With optB88-vdW//r2SCAN+rVV10, we obtain for the reaction Ru(tmm)(CO)3 → Ru(tmm)(CO)2* + CO* (Ru(tmm)(CO)3 = tricarbonyl(trimethylenemethane)ruthenium) at a full inhibitor layer of (dimethylamino)trimethylsilane (bound by SiMe3(NMe2) → SiC3H9* + C2H6N*; 1.1 per nm²), less one molecule per cell, on 0.25 ML O(hcp)/Ru(0001) in the (2×2) phase (supercell area of 1.76 nm²) (remark: not checked against measurements) a transition-state energy relative to the separated reactants of -2.13 eV, a barrier height measured from the adsorbed state of 0.24 eV, a shift of the transition-state energy by the inhibitor, inhibited less uninhibited surface, each at its best site of 0.02 eV and an adsorbed-product state energy with respect to the isolated reactants of -2.74 eV. With rev-vdW-DF2//r2SCAN+rVV10, we obtain for the reaction MoO2Cl2 → MoOCl2* + O* at a full inhibitor layer of aniline (bound by aniline → C6H6N* + ½ H2; 3.5 per nm²) on O-precovered W(110) (θ = 0.5 ML, threefold hollows, 2×1 structure) (supercell area of 1.70 nm²) (remark: not checked against measurements; the top may be a constrained point on the way into the layer) a transition-state energy relative to the separated reactants of 0.66 eV and a shift of the transition-state energy by the inhibitor, inhibited less uninhibited surface, each at its best site of 2.47 eV.